First-principles data

| compound | symmetry | system | theory | remark | result |
|---|---|---|---|---|---|
| InCs2I5 | P4/mmm | - | PET-OMat-S (machine-learned potential) | - | formation energy -1.17 eV per atom |
| Lu2YAlO6 | R-3 | - | SevenNet-0 (machine-learned potential) | - | lowest optical phonon at the zone centre (negative if imaginary) 114.8 cm⁻¹ |
| AuPdV | Pmmm | +2% strain along [001], no Poisson relaxation | DFT-LDA | - | density of states within about 0.2 eV of the Fermi level 0.823 states/eV per atom |
| AuV | P4/mmm | - | DFT-LDA | not the ground state; doubtful | volume 14.5 Å³ per atom |
| GdRhGa | P-62m | - | DFT (PBEsol) | - | density of states within about 0.2 eV of the Fermi level 0.683 states/eV per atom; spin polarisation near the Fermi level -1.06 %; largest spin moment on one atom 6.797 μB |
| Co2Ru4NbTi | Pmm2 | - | SevenNet-0 (machine-learned potential) | without LO-TO splitting | highest zone-center phonon frequency 201 cm⁻¹ |
| Ga3In4P6Sb | R3m | - | hybrid DFT (HSE06) | doubtful: it includes the strain energy of another functional's geometry | formation energy -0.33 eV per atom |
| Cu3Se2 | R32 | pressure: 12 GPa | hybrid DFT (HSE06) | - | calculated band gap 0.00 eV |
| ordered Sn0.5Si0.375Ge0.125 | P3m1 | -1.5% isotropic strain within the (0001) plane | DFT (PBEsol) | - | volume 26.5 Å³ per atom |
| CoFe6 | R-3m | - | vdW-DF2 | - | calculated band gap 0.00 eV |
| IrCs4S4 | C2/m | - | PBEsol+SOC | not the ground state | net magnetic moment 0.31 μB per atom |
| RhBaSi | P213 | -2% isotropic strain within the (110) plane | DFT (PBEsol) | - | density of states within about 0.4 eV of the Fermi level 0.691 states/eV per atom; energy relative to the unstrained cell 4.627 meV/atom; mean in-plane stress, positive in tension -1.425 GPa |